Computed values

r²SCAN predicts that LaYMg17 (R3m) has an electron occupation of the 5d subshell per lanthanum atom of 3.1, a centre of gravity of the occupied La 5d states with respect to the Fermi energy of -1.17 eV, an electron occupation of the 4f subshell per lanthanum atom of 0.1, a centre of gravity of the occupied La 4f states with respect to the Fermi energy of -0.81 eV, an electron occupation of the 4d subshell per yttrium atom of 2.7 and a centre of gravity of the occupied Y 4d states with respect to the Fermi energy of -1.09 eV.
r²SCAN gives cubic Ag6Ca3Mg2 (Im-3m) a magnitude of CQ(Mg) of 8.04 MHz, a position of the highest-frequency peak in the magnesium NQR spectrum of 2.41 MHz, a principal component of the electric field gradient at the silver site of 7.19 ×10²¹ V/m² and an EFG asymmetry parameter η at the Ag site of 0.71.